one C atom on free-standing graphene with a V_6 pore whose 6 edge carbons are each capped by one H | r2SCAN+rVV10 (remark: not checked against measurements) | further energy gain over its best ordinary site (at a site where it displaces an atom of the sheet, at coarser settings): 3.20 eV